Simulation summary

According to DFT (r2SCAN), Na1 O12 Sb3 Sr4 [P21/c] has a nearest neighbours (Sb–O) of 1.89 Å, a nearest neighbours (Na–O) of 2.23 Å and a nearest neighbours (Sr–O) of 2.52 Å.
At the DFT (r2SCAN) level, Ca3Pt2Ge2 [Pbcm] shows a nearest neighbours (Pt–Ge) of 2.54 Å, a nearest neighbours (Ca–Pt) of 3.00 Å and a nearest neighbours (Ca–Ge) of 3.02 Å.
At the DFT (r2SCAN) level, Cr1 Se5 Zn4 [Cm] shows a nearest neighbours (Zn–Se) of 2.44 Å and a nearest neighbours (Cr–Se) of 2.49 Å.
According to DFT (r2SCAN), As1 Mn2 Ni9 [P4/mmm] has a nearest neighbours (Mn–Ni) of 2.50 Å, a nearest neighbours (Ni–Ni) of 2.50 Å and a nearest neighbours (Ni–As) of 2.51 Å.
According to r²SCAN+rVV10, Ba1 Ni1 Sr1 [P21/m] has a nearest neighbours (Ni–Ni) of 2.25 Å, a nearest neighbours (Sr–Ni) of 2.98 Å and a nearest neighbours (Ba–Ni) of 3.00 Å.
According to DFT (r2SCAN), Pd3 Zn4 [R-3m] has a nearest neighbours (Pd–Zn) of 2.52 Å.
At the DFT (r2SCAN) level, Ag2AuGeS4 [I-42m] shows a nearest neighbours (Ge–S) of 2.24 Å, a nearest neighbours (Au–S) of 2.49 Å and a nearest neighbours (Ag–S) of 2.51 Å.
According to r²SCAN+rVV10, Ag7 Sn1 Te6 [R3] has a nearest neighbours (Ag–Te) of 2.80 Å, a nearest neighbours (Ag–Ag) of 2.83 Å and a nearest neighbours (Sn–Te) of 3.02 Å.
According to DFT (r2SCAN), Ag2 Ca3 Mg7 [R-3m] has a nearest neighbours (Mg–Ag) of 2.82 Å, a nearest neighbours (Mg–Mg) of 3.04 Å, a nearest neighbours (Ca–Ag) of 3.52 Å and a nearest neighbours (Ca–Mg) of 3.58 Å.
According to DFT (r2SCAN), CaZr2H7 [I4mm] has a nearest neighbours (Zr–H) of 1.98 Å, a nearest neighbours (H–H) of 2.07 Å and a nearest neighbours (Ca–H) of 2.31 Å.
According to DFT (r2SCAN), F9 Na2 Rb3 Zn1 [P-3m1] has a nearest neighbours (Zn–F) of 1.92 Å, a nearest neighbours (Na–F) of 2.21 Å and a nearest neighbours (Rb–F) of 2.95 Å.
According to DFT (r2SCAN), Ca3Cu2Ga4 [C2/m] has a nearest neighbours (Cu–Ga) of 2.44 Å and a nearest neighbours (Ca–Ga) of 3.09 Å.
At the DFT (r2SCAN) level, As2 Ca6 N1 S1 [P21/c] shows a nearest neighbours (Ca–N) of 2.40 Å, a nearest neighbours (Ca–S) of 2.73 Å and a nearest neighbours (Ca–As) of 2.95 Å.
At the DFT (r2SCAN) level, La6Co3Te [P21/m] shows a nearest neighbours (La–Co) of 2.55 Å and a nearest neighbours (La–Te) of 3.37 Å.
At the r²SCAN+rVV10 level, Nb1 Pb1 Rb1 S4 [P21/m] shows a nearest neighbours (Nb–S) of 2.27 Å, a nearest neighbours (Pb–S) of 2.92 Å and a nearest neighbours (Rb–S) of 3.31 Å.
At the DFT (r2SCAN) level, L21 TbAg2In shows a nearest neighbours (Ag–In) of 3.01 Å and a nearest neighbours (Tb–Ag) of 3.01 Å.
According to r²SCAN+U, Fe2(OH)3Cl [C2/m] has a nearest neighbours (O–H) of 0.97 Å, a nearest neighbours (Fe–O) of 2.05 Å and a nearest neighbours (H–Cl) of 2.32 Å.
At the r²SCAN+U level, Fe1 Mg14 O16 Zn1 [Pmmm] shows a nearest neighbours (Mg–O) of 2.06 Å, a nearest neighbours (Zn–O) of 2.08 Å and a nearest neighbours (Fe–O) of 2.10 Å.
According to DFT (r2SCAN), Au1 Rh5 Zn6 [Immm] has a nearest neighbours (Rh–Zn) of 2.55 Å and a nearest neighbours (Au–Zn) of 2.65 Å.
At the DFT (r2SCAN) level, As2 Ba1 Co1 Ir1 [I-4m2] shows a nearest neighbours (Co–As) of 2.40 Å, a nearest neighbours (Ir–As) of 2.40 Å and a nearest neighbours (Ba–As) of 3.45 Å.
At the r²SCAN+rVV10 level, C9H8MgN2O6 [Cc] shows a nearest neighbours (H–O) of 0.97 Å, a nearest neighbours (N–H) of 1.02 Å, a nearest neighbours (H–C) of 1.08 Å, a nearest neighbours (C–O) of 1.26 Å, a nearest neighbours (N–C) of 1.32 Å and a nearest neighbours (C–C) of 1.38 Å.
According to DFT (r2SCAN), Ba2 F8 La1 Tl1 [I-4m2] has a nearest neighbours (La–F) of 2.46 Å, a nearest neighbours (Ba–F) of 2.68 Å and a nearest neighbours (Tl–F) of 2.80 Å.
According to DFT (r2SCAN), NaPd6Si4 [P-6m2] has a nearest neighbours (Pd–Si) of 2.42 Å and a nearest neighbours (Na–Si) of 3.00 Å.
According to DFT (r2SCAN), Au2 Cu5 Pd1 [I4/mmm] has a nearest neighbours (Cu–Au) of 2.64 Å, a nearest neighbours (Cu–Cu) of 2.64 Å and a nearest neighbours (Pd–Cu) of 2.64 Å.
According to DFT (r2SCAN), La3Ni2Rh2Si4 [Immm] has a nearest neighbours (Ni–Si) of 2.35 Å, a nearest neighbours (Si–Si) of 2.40 Å, a nearest neighbours (Rh–Si) of 2.42 Å, a nearest neighbours (La–Rh) of 3.16 Å and a nearest neighbours (La–Si) of 3.18 Å.
According to DFT (r2SCAN), Ga1 S8 Ti2 V2 [Imm2] has a nearest neighbours (Ga–S) of 2.30 Å, a nearest neighbours (Ti–S) of 2.31 Å and a nearest neighbours (V–S) of 2.36 Å.
At the DFT (r2SCAN) level, Au2 In5 Mg4 [P2/m] shows a nearest neighbours (Mg–Au) of 2.76 Å, a nearest neighbours (Au–In) of 2.87 Å and a nearest neighbours (Mg–In) of 3.06 Å.
According to DFT (r2SCAN), KH2PO4 (KDP) [P2/c] has a nearest neighbours (H–O) of 0.99 Å, a nearest neighbours (P–O) of 1.49 Å and a nearest neighbours (K–O) of 2.60 Å.
At the DFT (r2SCAN) level, In3 Rh3 Zn1 [R-3m] shows a nearest neighbours (Rh–In) of 2.70 Å and a nearest neighbours (Rh–Zn) of 2.70 Å.
At the r²SCAN+rVV10 level, Cl2 Pa2 Rb3 Se5 [I4/mmm] shows a nearest neighbours (Pa–Cl) of 2.73 Å, a nearest neighbours (Pa–Se) of 2.74 Å, a nearest neighbours (Rb–Cl) of 3.24 Å and a nearest neighbours (Rb–Se) of 3.53 Å.
According to DFT (r2SCAN), Ca1 La2 Sc1 [R-3m] has a nearest neighbours (La–Sc) of 3.42 Å and a nearest neighbours (Ca–Ca) of 3.66 Å.
According to DFT (r2SCAN), La1 Pd9 Y2 [P4/mmm] has a nearest neighbours (Y–Pd) of 2.88 Å, a nearest neighbours (Pd–Pd) of 2.89 Å and a nearest neighbours (La–Pd) of 2.92 Å.